Calculated properties

SiSn (space group P-6m2) was studied in TPSS, where its formation energy from the elements equals 0.15 eV per atom.
Sn2CuAg (space group P3m1, No. 156) was studied in DFT-PBE (remark: doubtful: it includes the strain energy of another functional's geometry), where its formation energy from the elements equals 0.23 eV per atom.
Within DFT-PBE, AlSrSi (space group P-6m2, No. 187) is found to have a formation energy from the elements of -0.40 eV per atom.
SnAuPdSb (space group P3m1, No. 156) was studied in DFT-PBE, where its formation energy from the elements equals -0.23 eV per atom.
Mo2AsB (space group P-6m2, No. 187) was studied in PET-OMAD-S (machine-learned potential), where its formation energy from the elements equals -0.22 eV per atom.
LuRbS2 (space group R-3m, No. 166) was studied in DFT (LDA), where its formation energy from the elements equals -1.98 eV per atom.
Heusler TiRu2Al (space group Fm-3m) was studied in DFT-PBEsol, where its formation energy from the elements equals -0.74 eV per atom.
HgNa2O2 (space group I4/mmm, No. 139) was studied in PBEsol+D3 (remark: doubtful: it includes the strain energy of another functional's geometry), where its formation energy from the elements equals -1.15 eV per atom.
Hg4Te3Se (space group P-43m, No. 215) was studied in PBE+D3(BJ), where its formation energy from the elements equals -0.14 eV per atom.
ZnMgTe2 (space group P-4m2, No. 115) was studied in DFT (LDA), where its formation energy from the elements equals -0.59 eV per atom.
Within DFT-PBEsol, Sc2In (space group P63/mmc) is found to have a formation energy from the elements of -0.43 eV per atom.
Within DFT-PBEsol, rhombohedral TiCdO3 is found to have a formation energy from the elements of -2.37 eV per atom. When it is measured, the formation enthalpy is -1186.6 kJ/mol (hexagonal, 298 K).